Computed values

compound  case  theory  remark  result
amorphous ternary oxide containing indium and gallium in a mole ratio of 1 to 1  O atom (neighbours Ga at 1.82 Å (which has 4 O), In at 2.10 Å (3 O), In at 2.13 Å (5 O); 2.24 Å from the defect) at an O vacancy holding one H (charge -1; as H on metal; the missing O was bonded to 2 In and 1 Ga; nearest metals Ga at 1.7 Å, In at 2.3 Å, In at 2.4 Å, Ga at 3.1 Å and In at 3.2 Å)  LAK ΔSCF on r2SCAN geometries  not checked against measurements; a learned potential made the glass; metals trap two of the electrons, and in HSE06 such forms are almost never as stable as charge +1; without the cell's charged background, about 0.2 eV higher per unit of positive charge  O 1s BE shift vs. mean O BE of the defect-free film -0.64 eV
α-cristobalite SiO2(101) with 4.9 single silanols per nm²  O atom (bonded to C and Al; accepting 2 H bonds from O) of intact adsorbed AlMe2(OiPr), coverage 0.61 per nm²  HSE06 ΔSCF on r2SCAN+rVV10 geometries  not checked against measurements  chemical shift ΔEb of the O 1s photoelectron line, taking O attached to C and Al in gas-phase AlMe₂(OiPr) as zero 0.07 eV
InGaZnO₄ (amorphous, low density, 5.53 g/cm³)  O atom (neighbours Ga at 1.84 Å (which has 4 O), Zn at 1.92 Å (4 O), In at 2.07 Å (5 O)), pristine structure from quench run 8  LAK ΔSCF on r2SCAN geometries  not checked against measurements; a learned potential made the glass  O 1s BE shift vs. mean O BE of the defect-free film 0.52 eV
hydroxylated (1̄11) surface of monoclinic HfO₂ with 2.3 terminal and 2.3 bridging OH groups per nm²  O atom (bonded to C) of intact adsorbed tricarbonyl(2,3-dimethylbutadiene)ruthenium, adsorbed at a surface density of 0.76 × 10¹⁴ per cm²  r2SCAN ΔSCF on r2SCAN+rVV10 geometries  not checked against measurements  core-level O 1s binding-energy shift (relative to O bonded to C in gaseous Ru(dmbd)(CO)3) 0.15 eV; initial-state part of the O 1s shift (relative to O bonded to C in gaseous Ru(dmbd)(CO)3) 0.93 eV; final-state (screening) part of the O 1s shift (relative to O bonded to C in gaseous Ru(dmbd)(CO)3) -0.78 eV